{"formula": "Sc2La2Ge2O", "sg": "I4/mmm", "xc": "r²SCAN", "stiffness coefficient c11 [GPa]": 170, "stiffness coefficient c12 [GPa]": 63.4, "stiffness coefficient c13 [GPa]": 40.4, "stiffness coefficient c33 [GPa]": 120, "stiffness coefficient c44 [GPa]": 46.2, "stiffness coefficient c66 [GPa]": 86.1}
{"formula": "GdRuGe", "sg": "Pnma", "xc": "r²SCAN", "stiffness coefficient c44 [GPa]": 59.0, "stiffness coefficient c55 [GPa]": 46.8, "stiffness coefficient c66 [GPa]": 69.3}
{"formula": "langasite-type NbGa3Sr3Si2O14", "xc": "r²SCAN", "stiffness coefficient c11 [GPa]": 157, "stiffness coefficient c12 [GPa]": 66.8, "stiffness coefficient c13 [GPa]": 74.5, "stiffness coefficient c33 [GPa]": 199, "stiffness coefficient c44 [GPa]": 54.1, "stiffness coefficient c14 [GPa]": -3.4}
{"formula": "C7H6N2", "sg": "P21", "xc": "r2SCAN+rVV10", "stiffness coefficient c11 [GPa]": 16.2, "stiffness coefficient c12 [GPa]": 9.9, "stiffness coefficient c13 [GPa]": 6.9, "stiffness coefficient c22 [GPa]": 22.5, "stiffness coefficient c23 [GPa]": 6.3, "stiffness coefficient c33 [GPa]": 33.3}
{"formula": "Sc6Ir2O", "sg": "P21/c", "xc": "r²SCAN", "stiffness coefficient c46 [GPa]": 0.9}
{"formula": "Sc6RhO12", "sg": "R-3", "xc": "r²SCAN", "stiffness coefficient c11 [GPa]": 253, "stiffness coefficient c12 [GPa]": 146, "stiffness coefficient c13 [GPa]": 116, "stiffness coefficient c33 [GPa]": 301, "stiffness coefficient c44 [GPa]": 89.6, "stiffness coefficient c14 [GPa]": -22.3}
{"formula": "Ag2PdLa3", "sg": "Cmmm", "xc": "r²SCAN", "stiffness coefficient c11 [GPa]": 76.6, "stiffness coefficient c12 [GPa]": 50.8, "stiffness coefficient c13 [GPa]": 47.9, "stiffness coefficient c22 [GPa]": 83.0, "stiffness coefficient c23 [GPa]": 52.2, "stiffness coefficient c33 [GPa]": 83.8}
{"formula": "CoGd6Cl10", "sg": "P-1", "xc": "r2SCAN+rVV10", "stiffness coefficient c45 [GPa]": 4.7, "stiffness coefficient c46 [GPa]": -1.4, "stiffness coefficient c56 [GPa]": -0.9}
{"formula": "Zn2SrF6", "sg": "C2/m", "xc": "r²SCAN", "stiffness coefficient c44 [GPa]": 29.7, "stiffness coefficient c55 [GPa]": 35.7, "stiffness coefficient c66 [GPa]": 12.1, "stiffness coefficient c15 [GPa]": 8.0, "stiffness coefficient c25 [GPa]": 10.6, "stiffness coefficient c35 [GPa]": -11.8}
{"formula": "GeAsTe3", "sg": "P-31m", "xc": "r2SCAN+rVV10", "stiffness coefficient c11 [GPa]": 77.5, "stiffness coefficient c12 [GPa]": 23.5, "stiffness coefficient c13 [GPa]": 14.0, "stiffness coefficient c33 [GPa]": 27.9, "stiffness coefficient c44 [GPa]": 8.3, "stiffness coefficient c15 [GPa]": 5.0}
{"formula": "Zr7Co2Pt2", "sg": "Imm2", "xc": "r²SCAN", "stiffness coefficient c11 [GPa]": 174, "stiffness coefficient c12 [GPa]": 101, "stiffness coefficient c13 [GPa]": 102, "stiffness coefficient c22 [GPa]": 172, "stiffness coefficient c23 [GPa]": 127, "stiffness coefficient c33 [GPa]": 160}
{"formula": "SnMg2La3", "sg": "Cmmm", "xc": "r²SCAN", "stiffness coefficient c11 [GPa]": 83.2, "stiffness coefficient c12 [GPa]": 3.5, "stiffness coefficient c13 [GPa]": 34.0, "stiffness coefficient c22 [GPa]": 68.3, "stiffness coefficient c23 [GPa]": 40.9, "stiffness coefficient c33 [GPa]": 54.0}
{"formula": "Fe3OF5", "sg": "C2/m", "xc": "r2SCAN+U", "stiffness coefficient c11 [GPa]": 189, "stiffness coefficient c12 [GPa]": 66.8, "stiffness coefficient c13 [GPa]": 118, "stiffness coefficient c22 [GPa]": 202, "stiffness coefficient c23 [GPa]": 71.4, "stiffness coefficient c33 [GPa]": 197}
{"formula": "Sr3Rh4Ga4", "sg": "I-43m", "xc": "r²SCAN", "stiffness coefficient c11 [GPa]": 145, "stiffness coefficient c12 [GPa]": 65.4, "stiffness coefficient c44 [GPa]": 35.0}
{"formula": "PtPd4MgAs", "sg": "P4/mmm", "xc": "r²SCAN", "stiffness coefficient c11 [GPa]": 221, "stiffness coefficient c12 [GPa]": 137, "stiffness coefficient c13 [GPa]": 124, "stiffness coefficient c33 [GPa]": 233, "stiffness coefficient c44 [GPa]": 70.7, "stiffness coefficient c66 [GPa]": 84.3}
{"formula": "YCo3Si7", "sg": "R-3c", "xc": "r²SCAN", "stiffness coefficient c11 [GPa]": 317, "stiffness coefficient c12 [GPa]": 85.9, "stiffness coefficient c13 [GPa]": 76.3, "stiffness coefficient c33 [GPa]": 385, "stiffness coefficient c44 [GPa]": 134, "stiffness coefficient c14 [GPa]": -5.3}